First-principles data

[HSE06] Al_In + H near the interface of amorphous HfO2 on amorphous In3GaZn2O8, in the amorphous In3GaZn2O8, 1.5 Å away from interface 1 (remark: one site in one model; the glass itself may hold the carrier; the passivant doesn't stay bonded at the defect; includes a wider rearrangement of the stack; its depth differs with its charge; this method missed its lab check): E(+3/+1) − EV, with EV of amorphous In3GaZn2O8 = 0.30 eV
[r2SCAN] cubic MgO (magnesium oxide) (space group Fm-3m, cubic), point defect Al_i: Bader charge of the Al atom in charge state +3 = 2.50 e, Bader charge of the Al atom in charge state +2 = 1.80 e, Bader charge of the Al atom in charge state +1 = 1.21 e
[rev-vdW-DF2//r²SCAN+rVV10] adsorbate-free amorphous HfO2, etch step *OH + *OH → *O + H2O(g) (H2O forming from OH and a neighbouring OH; once the site has reacted with 2 HF), 1.19 nm² slab cell (remark: not checked against measurements; a better way to the gas may need less; one patch of a glass that a learned potential made; the initial surface may have a lower form): effective activation energy Ea,eff (largest uphill climb from any state to a later one, desorption included) = 1.94 eV
[r²SCAN+rVV10//rev-vdW-DF2] Ru(CH3)* + O* → Ru(CH2)* + OH* step on the (0001) surface of Ru (remark: the same calculation in rev-vdW-DF2 missed its lab check): activation barrier with respect to the separately adsorbed reactants = 1.50 eV
[r²SCAN+rVV10] rutile TiO2 with 2 Sc for Ti and 1 O vacancy in 8 formula units, lowest arrangement found, (110) film clamped to the lattice of IrO2, space group Imm2 (remark: not checked against measurements; for one orientation of the dopants): strain energy referenced to the fully relaxed, stress-free cell = 61.3 meV per formula unit, mean in-plane stress (positive for tension) = -2.1 GPa, in-plane strain ε∥ applied via the basal lattice parameter (> 0 for tension) = -3.52 %, c-parameter misfit strain imposed on the film plane (+ tensile, − compressive) = 3.47 %
[HSE06 ΔSCF on r²SCAN geometries] low-density a-InGaZnO4 (ρ = 4.75 g/cm³), In atom (neighbours O at 2.08, 2.09, 2.12 and 2.50 Å; H at 1.92 Å; nearest metal Ga at 3.21 Å; 1.92 Å from the defect) at an O vacancy holding one H (charge +1; as H on metal; the missing O was bonded to 3 In; nearest metals In at 2.2 Å, In at 2.2 Å, In at 3.0 Å, Zn at 3.2 Å and In at 3.7 Å) (remark: not checked against measurements; a learned potential made the glass; without the cell's charged background, about 0.2 eV higher per unit of positive charge): indium 3d core-level binding energy minus its mean value in the film without defects = 0.37 eV
[a mean-field microkinetic model on optB88-vdW//rev-vdW-DF2 (worse than guessing on published processes)] thermal ALD of Ir on Ir(111) from Ir(acac)3, then N2H4, doses: 10 Pa for 2 s then 100 Pa for 10 s, with 5 s purges, acac: acetylacetonate (remark: this model missed its lab check; the model has no sink for the precursor's carbon, so any that stays limits growth; self-limited growth): net Ir atom uptake per ALD cycle at 400 °C = 0.61 atoms/nm²
[HSE06 ΔSCF on r²SCAN geometries] a-InGaZnO (In:Ga:Zn = 1:3:2), O atom (neighbours Ga at 1.88 Å (which has 4 O), Ga at 1.91 Å (4 O), Ga at 1.96 Å (5 O)), defect-free, melt-quenched sample 4 (remark: not checked against measurements; a learned potential made the glass): oxygen 1s core-level binding energy minus its mean value in the film without defects = 0.10 eV
[r2SCAN] 4H-SiC (space group P63mc), B on Si's site next to a vacancy of C, 4H polytype, charge +1, C3v symmetry, local vibrational mode: the only one, mostly of atoms other than the defect's B, 2-fold degenerate, in a phonon gap: normalised kinetic energy distribution (KED) weight of the C atom contributing 3rd most to the mode out of 4 nearby = 0.04, normalized kinetic energy distribution (KED) weight of the C atom contributing 4th most to the mode out of 4 nearby = 0.03
[PBEsol ΔSCF on r²SCAN+rVV10 geometries] bare NiAl(110), S atom (bonded to 2 Ni and 2 Al of the surface) of reacted COS (split into CO (on Ni) and S (on Al and Ni)), coverage 1.08 per nm² (remark: its lab check passed, but had no case like this; other products may be lower): EB(S 2p3/2) (EF = 0, calibrated to one experimental line) = 161.63 eV
[PBE0-D3(BJ)//ωB97X-D3(BJ)] gas-phase negative-ion formation process NiI + e⁻ → I⁻ + Ni (remark: not checked against measurements): thermochemical onset at 0 K = -0.12 eV
[r2SCAN] wurtzite GaN with 33.3% Dy on the cation sublattice, zero stress, one Ga32Dy16N48 special quasirandom structure (SQS) (remark: not checked against measurements): lattice parameter a = 3.402 Å, cell parameter c = 5.335 Å
[LAK on r²SCAN geometries] amorphous ternary oxide containing gallium and zinc in a mole ratio of 5 to 1, Ga atom (bonded to 5 O at 1.89 to 2.09 Å), defect-free, melt-quenched sample 2 (remark: such values missed their lab check; a learned potential made the glass): ⁷¹Ga quadrupolar coupling constant C_Q = -18.9 MHz
[r2SCAN] wurtzite ZnO (space group P63mc, hexagonal), N_O–V_O pair, q = +1 (remark: such values missed their lab check, which had only other elements): initial-state chemical shift of the zinc 2p binding energy for one atom 1.4 Å from the centre of the defect, referenced to the perfect lattice = 1.14 eV, initial-state chemical shift of the zinc 2p binding energy for one atom 2.1 Å from the centre of the defect, referenced to the perfect lattice = 0.13 eV, initial-state Zn 2p core-level shift (CLS) in binding energy vs. pristine bulk, mean over 2 atoms 2.9 Å from the defect centre = 1.54 eV, initial-state Zn 2p core-level shift (CLS) in binding energy vs. pristine bulk, mean over 2 atoms 3.1 Å from the defect centre = 0.08 eV, initial-state chemical shift of the zinc 2p binding energy for one atom 3.9 Å from the centre of the defect, referenced to the perfect lattice = 1.38 eV, initial-state chemical shift of the zinc 2p binding energy for one atom 4.6 Å from the centre of the defect, referenced to the perfect lattice = 0.14 eV
[r2SCAN] a-InGaZnO (In:Ga:Zn = 1:2:1), H atom (no metal; nearest O at 2.42 and 2.93 Å; H at 0.748 Å) at an O vacancy holding two H (charge +1; as H2; the missing O was bonded to 1 In, 1 Ga and 1 Zn; nearest metals Ga at 2.0 Å, Zn at 2.0 Å, In at 2.9 Å, Ga at 3.1 Å and Ga at 3.2 Å) (remark: a learned potential made the glass; this form is never the stable one in HSE06): l = 0 component of the spin population in the atom's PAW augmentation sphere = 0.001 electrons
[r2SCAN] Cu at the Ru(0001)/β-Si3N4(0001) coincidence interface, solute on an Ru site 1.1 Å from the interface, one per 1.58 nm², 25:3 cell match, 30° rotation, Si3N4 strain 2.6% and 2.6% (remark: not checked against measurements; an idealized interface, with no sites tried inside the Si3N4): solute binding energy relative to a substitutional site in bulk Ru, negative if bound = -0.47 eV
[scalar-relativistic r²SCAN] isolated C⁰–Cd⁰ atom pair, best candidate found for the electronic ground state: ΔE from the lowest to the next-lowest electronic configuration found at R = 0.15 Å = 0.71 eV, ΔE from the lowest to the next-lowest electronic configuration found at R = 0.2 Å = 0.72 eV, ΔE from the lowest to the next-lowest electronic configuration found at R = 0.25 Å = 0.24 eV, ΔE from the lowest to the next-lowest electronic configuration found at R = 0.3 Å = 0.42 eV, ΔE from the lowest to the next-lowest electronic configuration found at R = 0.35 Å = 1 eV, ΔE from the lowest to the next-lowest electronic configuration found at R = 0.5 Å = 0.42 eV
[PBEsol] cubic TaC (tantalum carbide) (space group Fm-3m, cubic), random distribution of H on the C sublattice, 6% of C sites, equivalent to 2.9 per 100 total lattice sites: electronic density of states at the Fermi energy, N(EF) = 0.31 states/(eV atom)
[r²SCAN+rVV10] iPrCpH adsorbed on hydroxylated α-Al2O3(0001), with 15.3 bridging OH per nm², associative (non-dissociative) adsorption at 0.73 nm⁻²: net atoms-in-molecules (Bader) charge on the adsorbate = 0.03 e, shift in the local vacuum level above the surface upon adsorption = 0.11 eV
[r²SCAN+rVV10 + spin-orbit coupling] a vacancy of Sn in free-standing monolayer SnO (remark: such values missed their lab check): (−/2−) CTL above the VBM = 1.74 eV, (−/2−) CTL below the CBM = 1.66 eV, (-1/-2) charge transition level relative to the vacuum level = -4.12 eV
[r²SCAN+rVV10] wurtzite GaN co-doped with Mg (12.5% of cation sites) and Mo (4.17% of cation sites), zero stress, one Ga40Mg6Mo2N48 special quasirandom structure (SQS) (remark: not checked against measurements): k_t² = 2.6 %
[r²SCAN+rVV10] clean (110) facet of Mo, MoO2Cl2 adsorbed on a full inhibitor layer of hexafluoroacetylacetone (enol) (bound by Hhfac → C5HO2F6* + ½ H2; 2.6 per nm²), in-plane cell area 1.54 nm² (remark: it binds more strongly between the inhibitors): shortest molybdenum–fluorine distance, from the molecule to an inhibitor = 3.31 Å, height of the precursor's Mo relative to the undisturbed layer's topmost non-H atom = 1.1 Å, net Bader charge of the adsorbed molecule = 0.01 e
[harmonic transition-state theory on RPBE//rev-vdW-DF2] the reaction AlBrI* → AlI* + Br* on Al-terminated Al3Ta(110) (remark: the surface itself rearranges): common logarithm of the rate constant of the back reaction in s⁻¹ per site, at 300 °C and unit coverages = 12.2
[ωB97X-D3(BJ)] the gas-phase abstraction Pt(CH3)2(cod) + CH3 → Pt(cyclo[CH2CH2CHCHCH2CHCHCH])(CH3)2 + CH4, cod: 1,5-cyclooctadiene: C–H interatomic distance for the bond that reacts in the first reactant = 1.11 Å, Mayer's bond order for the reacting carbon-hydrogen bond in the first-listed reactant = 0.94, q(Pt) (Hirshfeld, reactant 1) = 0.36 e, Hirshfeld (stockholder) charge on the carbon atom at the site of reaction in the first reactant = -0.07 e